DFT results

formula & space group & case & theory & result \\
\hline
AuZn$_{2}$Zr & Cmcm & - & LDA & electronic density of states near the Fermi level (within about 0.4 eV) 0.476 states/eV per atom \\
A15 AuTi$_{3}$ & - & - & TASK & electronic density of states near the Fermi level (within about 0.4 eV) 0.874 states/eV per atom \\
Al$_{2}$Mn$_{3}$Si$_{3}$ & P$\bar{1}$ & - & PBEsol & electronic density of states near the Fermi level (within about 0.4 eV) 0.608 states/eV per atom; DOS spin polarization near E$_{F}$ -41.63 %; largest on-site spin moment 0.973 μB \\
SrAlSi2 & P-3m1 & Sn substituting for Al, 12.5% Sn & HSE06 & electronic density of states near the Fermi level (within about 0.4 eV) 0.142 states/eV per atom \\